formula	space group	system	functional	remark	result
gaseous Mo(CO)5(thf)	-	name: pentacarbonyl(tetrahydrofuran)molybdenum	G0W0@ωB97X-D3(BJ)//ωB97X-D3(BJ)	not checked against measurements	ionization energy of occupied level 7, counted from the highest, degenerate levels grouped 13.3 eV; ionization energy of occupied level 8, counted from the highest, degenerate levels grouped 13.4 eV; ionization energy of occupied level 9, counted from the highest, degenerate levels grouped 14.1 eV; ionization energy of occupied level 10, counted from the highest, degenerate levels grouped 14.4 eV; ionization energy of occupied level 11, counted from the highest, degenerate levels grouped 15.1 eV; ionization energy of occupied level 12, counted from the highest, degenerate levels grouped 15.2 eV
cubic scandia	-	substitutional Mg impurity at the Sc site (MgSc), 6-coordinate Sc site, mean Sc–O bond length 2.12 Å, spin-only moments 1 μB (charge 0) and 0 μB (charge -1), charge -1 in a higher-lying local minimum	HSE06	the same atoms are lower as another defect	configuration coordinate displacement ΔQ for the 0/-1 transition 2.15 amu^½ Å; largest single-atom relaxation between charge states 0 and -1 0.22 angstrom
c-silicon	-	Te-Au pair (TeSi–AuSi), most stable configuration of each charge state	r2SCAN	-	(0/−1) thermodynamic transition level above the valence band edge 0.72 eV; ∂(ε(0/-1) − E_VBM)/∂P -2 meV/GPa; ∂(E_CBM − ε(0/-1))/∂P -15 meV/GPa
β-Si3N4(0001) with 6.0 NH2 and 6.0 NH per nm²	-	one impact of a neutral 25 eV Ar atom, incident along the normal, aimed at a point 0.1 Å from the highest Si atom, on a line that passes 0.52 Å from H 0.9 Å above the top and 0.98 Å from N at the top, slab at 0 K, depths below the host's highest atom, negative above it	r²SCAN molecular dynamics	one trajectory, not a mean	distance from the projectile to the nearest atom at 1.2 fs 2.97 angstrom; distance from the projectile to the nearest atom at 7.1 fs 2.33 angstrom; distance from the projectile to the nearest atom at 13 fs 1.75 angstrom; distance from the projectile to the nearest atom at 19 fs 1.41 angstrom; distance from the projectile to the nearest atom at 25.7 fs 1.98 angstrom; distance from the projectile to the nearest atom at 34 fs 2.08 angstrom
α-cristobalite SiO2(101) with a single-silanol density of 4.9 nm⁻²	-	band of the Hf-O stretch of OH bonded to Hf (mixed with the bend of OH bonded to Hf; the 3rd highest in wavenumber of 3 such; 2 modes per cell) at the reacting site before the step Hf-O-H* + AlMe3 → Hf-O-AlMe2* + CH4 (earlier: HfCl4 binds at O-H and loses Cl as HCl, then H2O replaces the grafted group's Cl with OH, releasing HCl (three times)), 1.6 nm² supercell	PBEsol	-	average length of the bonds undergoing the stretching vibration 2.028 angstrom
amorphous InGa3Zn2O8 capped with amorphous HfO2	-	O atom (bonded to 3 Hf at 2.05 to 2.30 Å; 2.6 Å from the defect's centre; 1.7 Å into the amorphous HfO2 from the interface) at an O vacancy (charge +2; 1.1 Å into the amorphous HfO2 from the interface) in a stack	PBEsol ΔSCF on HSE06 geometries	atoms' shifts narrowly missed their lab check; one small model of the interface; includes a wider rearrangement of the stack	O 1s core-level shift with respect to the mean binding energy in the interior of a-HfO2 without the defect 0.48 eV; O 1s ΔBE (initial-state part, ref. mean BE inside a-HfO2 without the defect) 0.60 eV; O 1s binding energy shift arising from final-state effects, relative to the average line inside the amorphous HfO2 in the absence of the defect -0.12 eV
product complex for the gas-phase ligand-exchange reaction Mo(CH3)F5 + Al(CH3)3 → Mo(CH3)2F4 + Al(CH3)2F	-	multiplicity = 1	PBE0-D3(BJ)//ωB97X-D3(BJ)	not checked against measurements	relative enthalpy ΔH at 298 K (isolated reactants taken as zero) -216.3 kJ mol⁻¹
dissociation of adsorbed CH3CH2OH to adsorbed CH3CHOH and H on Rh(111) with 1.9 preadsorbed acetylacetonate ligands per nm²	-	1.57 nm² cell, acac: acetylacetonate	r²SCAN+rVV10//rev-vdW-DF2	the same calculation in rev-vdW-DF2 missed its lab check on clean surfaces' barriers; the slab's lower magnetic state isn't used; the clean surface's cell may differ in width	difference in gas-referenced transition-state energy between the covered and clean surfaces (covered − clean) 0.00 eV
clean RuAl(110) slab	-	Co atom (bonded to 4 C and Co, and to 2 Al of the surface) of intact adsorbed dicobalt hexacarbonyl tert-butylacetylene, areal coverage of 1.00 per square nanometer	PBEsol ΔSCF on r²SCAN+rVV10 geometries	its lab check passed, but had no case like this; partly dissociated, with a bond stretched by over 18%; its calibration, in a metal, may not carry over; at best metastable, as a reacted form is lower; less sure for a transition metal in a compound	Co 2p3/2 BE (vs. EF, one-point calibration to experiment) 778.94 eV
RhSi (rhodium silicide)	Pnma	isolated [100] wire in vacuum, 0.79 nm in diameter,, 20 atoms per unit cell, composition Rh10Si10, competing magnetic state with local moments up to 0.13 μ_B summing to 0.24 μ_B	r2SCAN	partly reconstructed from the ideal cut	energy above the non-magnetic state per 20-atom cell 0.004 eV
alpha-Al2O3	R-3c	interstitial Ni, neutral	r2SCAN	-	Ni self-force constant along the softest principal axis 7.1 eV/Å²; Ni self-force constant in the principal direction of intermediate stiffness 15.5 eV/Å²; on-site force constant of Ni along the stiffest direction 30.7 eV/Å²
free-standing (-101) slab of monoclinic (P21/c) Hf0.5Zr0.5O2 with 8 cation layers	-	cations ordered in alternating Hf and Zr planes, 1 NH3 per surface, in-plane cell area 35 Å²	one-shot HSE06 on r²SCAN+rVV10 orbitals and geometries	not checked against measurements; sensitive to the arrangement of H; the k-mesh can miss a band edge	average ionization potential of the two surfaces 6.34 eV; average electron affinity (EA) of the top and bottom surfaces 0.95 eV; theoretical E_gap (counting any surface states) 5.39 eV
Ta2N (ditantalum nitride)	P-31m	vacancy-mediated migration of Cr, substituting for Ta, as a complex with a vacant Ta site	PBEsol on r²SCAN geometries	not checked against measurements; activation energies built on it missed their lab check	migration barrier within the (001) plane 3.17 eV; upper bound on the migration barrier for three-dimensional diffusion 3.76 eV; energy of the highest solute–vacancy exchange transition state above the lowest-energy solute–vacancy pair 3.17 eV
W	Im-3m	Y migration by the vacancy mechanism, on W's site, paired with a vacancy of W	optB86b-vdW on r²SCAN geometries	the same calculation in r2SCAN missed its lab check on differences between solutes	Ea for diffusion, equilibrium cv 4.70 eV; extrinsic diffusion activation energy (fixed vacancy concentration) 1.43 eV
a shorted capacitor of tetragonal (P4mm) PbTiO3 (001) between Pt(001) electrodes	-	17 cation planes thick, ending in PbO, fcc Pt strained to fit the film, abrupt single-domain model, with Ba in place of all the outermost cations at its top interface, at the bottom electrode	PBEsol on r²SCAN+rVV10 geometries	the same calculation in r2SCAN+rVV10 missed its lab check; carriers spilled into the film in r2SCAN+rVV10, so barriers and fields reflect a pinned band edge, not the interface; includes any change in the interface's bonding	electron barrier change ΔΦn upon polarization switching (away from the electrode minus toward it) 0.22 eV
gas-phase ligand exchange PtH2(CH3)Cp + AlH3 → PtH3Cp + AlH2(CH3)	-	-	ωB97X-D3(BJ)	-	d(Pt–H) of the new bond in the first product 1.55 angstrom; MBO of the newly formed Pt–H bond in product 1 0.88; Hirshfeld stockholder charge on the first product's platinum atom 0.25 e; length of the new aluminum–carbon bond in the second reaction product 1.95 angstrom; Mayer bond order of the second product's new aluminum–carbon bond 1.07; charge on the aluminum centre in the second product by Hirshfeld partitioning 0.52 e